formula	system	functional	remark	log10 of the desorption rate constant of the gaseous product in s⁻¹ at 250 °C	decadic logarithm of the reaction probability per incident molecule at 250 °C
amorphous SiO2 with 4.1 OH per 100 Å² of surface	reaction Mo(CO)6 → Mo(CO)5* + CO at a full inhibitor layer of benzotriazole (bound by benzotriazole + OH* → C6H4N3* + H2O; 2.1 per nm²), less one molecule per cell,, lateral cell area 1.45 nm², under 10 Pa of gas	transition-state theory on r2SCAN+rVV10	not checked against measurements; one patch of a glass that a learned potential made; the reference layer relaxed to a lower form; the slab has a lower form; with estimated vibrations	11.8	-11.4